First-principles data

When Cu(110) with one Cu atom 2.5 Å below the surface replaced by Ru is calculated with r2SCAN+rVV10 on rescaled rev-vdW-DF2 geometries (remark: the same calculation in rev-vdW-DF2 missed its lab check on pure metals), the Ru_Cu defect formation energy with chemical potentials from solid Ru and solid Cu is 1.17 eV and the energy of the impurity at this site relative to the same kind of site 3.7 Å deep (negative means more stable here) is 0.22 eV.
When an O atom (bonded to 3 W of the surface) of reacted CO2 (split into CO (on W) and O (on W)) on bare (110)-oriented tungsten surface (coverage 0.88 per nm²) is calculated with PBEsol ΔSCF on r2SCAN+rVV10 geometries (remark: its lab check passed, but had no case like this; other products may be lower), the O 1s BE (vs. E_F, one-point calibration to experiment) is 530.84 eV.